{"compound": "GaAlN2", "space_group": "P3m1", "system": "C substituting for N (next to 1 Al and 3 Ga), 1 in 18", "method": "DFT (PBEsol)", "remark": "doubtful: the moment doesn't fit the electron count, so bands are partly filled on this k-mesh", "net spin moment of the cell [μB]": 0.778, "largest spin moment on one atom [μB]": 0.170}
{"compound": "Zn5MgO6", "space_group": "R3, no. 146", "system": "neutral missing zinc atom (site 2 of 3), 24-atom cell", "method": "DFT (PBE)", "remark": "doubtful: the moment doesn't fit the electron count, so bands are partly filled on this k-mesh", "net spin moment of the cell [μB]": 1.732, "largest spin moment on one atom [μB]": 0.292}
{"compound": "GeSi2O6", "space_group": "C2, no. 5", "system": "nitrogen atom occupying an oxygen lattice site (site 2 of 3), 4.17% N", "method": "DFT (PBE)", "net spin moment of the cell [μB]": 1, "largest spin moment on one atom [μB]": 0.541}
{"compound": "ordered Cs0.25K0.75I0.25Br0.75", "space_group": "Pm-3m, no. 221", "system": "neutral missing cesium atom, 32-atom cell", "method": "DFT (PBEsol)", "net spin moment of the cell [μB]": 1, "largest spin moment on one atom [μB]": 0.079}
{"compound": "Zn2MgO3", "space_group": "P6_3mc, no. 186", "system": "neutral missing zinc atom (site 1 of 2), 36-atom cell", "method": "DFT (r2SCAN)", "net spin moment of the cell [μB]": 1.953, "largest spin moment on one atom [μB]": 0.352}
{"compound": "SnZrSe4", "space_group": "P-3m1, no. 164", "system": "gallium atom occupying a tin lattice site, 1 in 4", "method": "PBE0", "remark": "doubtful", "net spin moment of the cell [μB]": 0.499, "largest spin moment on one atom [μB]": 0.063}
{"compound": "GaAlO3", "space_group": "R-3", "system": "neutral Al vacancy, 40-atom cell", "method": "DFT (PBE)", "net spin moment of the cell [μB]": 3, "largest spin moment on one atom [μB]": 0.388}
{"compound": "Mg4HfTiO8", "space_group": "P2221", "system": "neutral Mg vacancy (site 2 of 3), 28-atom cell", "method": "DFT (PBEsol)", "remark": "doubtful: the cell isn't fully relaxed", "net spin moment of the cell [μB]": 2, "largest spin moment on one atom [μB]": 0.325}
{"compound": "CrF3", "space_group": "R-3c", "system": "Zn substituting for Cr, 25% Zn", "method": "DFT (r2SCAN)", "net spin moment of the cell [μB]": 8, "largest spin moment on one atom [μB]": 2.728}
{"compound": "Ag2ReCl6", "space_group": "R-3, no. 148", "system": "neutral interstitial oxygen, 36-atom cell", "method": "r2SCAN+rVV10", "remark": "not the ground state", "net spin moment of the cell [μB]": 10, "largest spin moment on one atom [μB]": 1.809}
{"compound": "Sr2Hf7O16", "space_group": "R-3", "system": "Nb substituting for Hf (6-fold site), 1 in 7", "method": "DFT (PBE)", "remark": "doubtful", "net spin moment of the cell [μB]": 0.997, "largest spin moment on one atom [μB]": 0.663}
{"compound": "FeLaSr2O6", "space_group": "R-3, no. 148", "system": "potassium atom occupying a strontium lattice site, 1 in 6", "method": "WC", "net spin moment of the cell [μB]": 10, "largest spin moment on one atom [μB]": 2.425}
{"compound": "WMoSe2Te2", "space_group": "P3m1", "system": "neutral Se-on-Mo antisite, 24-atom cell", "method": "DFT (LDA)", "remark": "doubtful: the moment doesn't fit the electron count, so bands are partly filled on this k-mesh", "net spin moment of the cell [μB]": 0.636, "largest spin moment on one atom [μB]": 0.149}
{"compound": "BC2N", "space_group": "P222_1, no. 17", "system": "neutral nitrogen self-interstitial, under -0.8% of biaxial strain in the (010) plane, 64-atom cell", "method": "DFT (PBE)", "net spin moment of the cell [μB]": 1, "largest spin moment on one atom [μB]": 0.434}
{"compound": "GaAl3P3As", "space_group": "Pmm2", "system": "neutral Al vacancy (site 3 of 3), 32-atom cell", "method": "PBEsol+D3(BJ)", "remark": "doubtful: the cell, or its vacuum, may be too small for this result", "net spin moment of the cell [μB]": 0.951, "largest spin moment on one atom [μB]": 0.123}
{"compound": "ordered Cd0.2Zn0.8S0.8Se0.2", "space_group": "Imm2, no. 44", "system": "neutral missing zinc atom (site 4 of 4), 30-atom cell", "method": "DFT (PBEsol)", "remark": "doubtful: the moment doesn't fit the electron count, so bands are partly filled on this k-mesh", "net spin moment of the cell [μB]": 0.614, "largest spin moment on one atom [μB]": 0.094}
{"compound": "GaInO3", "space_group": "R3c, no. 161", "system": "neutral missing gallium atom, 40-atom cell", "method": "PBE+D3(BJ)", "net spin moment of the cell [μB]": 3, "largest spin moment on one atom [μB]": 0.374}
{"compound": "Al7YN8", "space_group": "Cmmm, no. 65", "system": "carbon atom occupying a nitrogen lattice site (site 2 of 3), 12.5% C", "method": "SCAN", "remark": "doubtful: the moment doesn't fit the electron count, so bands are partly filled on this k-mesh", "net spin moment of the cell [μB]": 0.898, "largest spin moment on one atom [μB]": 0.259}
{"compound": "calcite-type AlBO3", "system": "silicon atom occupying a boron lattice site, 1 in 8", "method": "DFT (LDA)", "net spin moment of the cell [μB]": 1, "largest spin moment on one atom [μB]": 0.425}
{"compound": "WSeTe", "space_group": "P6_3mc, no. 186", "system": "vanadium atom occupying a tungsten lattice site, under -1.5% of biaxial strain in the (0001) plane, 1 in 8", "method": "optB86b-vdW+U", "remark": "doubtful: the moment doesn't fit the electron count, so bands are partly filled on this k-mesh", "net spin moment of the cell [μB]": 0.878, "largest spin moment on one atom [μB]": 1.105}
{"compound": "zinc-blende GaP", "space_group": "F-43m", "system": "neutral Ga-on-P antisite, 32-atom cell", "method": "PBE+D3(BJ)", "remark": "doubtful: the moment doesn't fit the electron count, so bands are partly filled on this k-mesh", "net spin moment of the cell [μB]": 0.889, "largest spin moment on one atom [μB]": 0.217}
{"compound": "Ti2MnMgO6", "space_group": "R3, no. 146", "system": "neutral missing magnesium atom, 40-atom cell", "method": "DFT (LDA)", "net spin moment of the cell [μB]": 18, "largest spin moment on one atom [μB]": 4.505}
{"compound": "TiO2", "space_group": "Fd-3m, no. 227", "system": "neutral missing titanium atom, 24-atom cell", "method": "r2SCAN+rVV10", "net spin moment of the cell [μB]": 4, "largest spin moment on one atom [μB]": 0.780}
{"compound": "MoNiSr2O6", "space_group": "I4/m, no. 87", "system": "nitrogen atom occupying an oxygen lattice site (4-fold site), 8.33% N", "method": "DFT (r2SCAN)", "net spin moment of the cell [μB]": 3.001, "largest spin moment on one atom [μB]": 1.609}